Calculated properties

V2CoAg2Te6 (C2/m, No. 12)
functional: r2SCAN+rVV10
site moments (Co): 0.46 μB
site moments (V): 1.98 μB

HgNaKTe2 (I-4m2, No. 119)
functional: r2SCAN+rVV10
energy above hull: 21 meV/atom
cohesive energy: 2.36 eV/atom
density: 5.28 g/cm³
formation energy with spin-orbit coupling: -0.801 eV/atom

Mo6DySe8 (R-3, No. 148)
functional: r2SCAN
permittivity at 633 nm (ε1): 21
permittivity at 633 nm (ε2): 11

PaBa2Tl3S6 (C2/m, No. 12)
functional: r2SCAN+rVV10
volume: 30 Å³/atom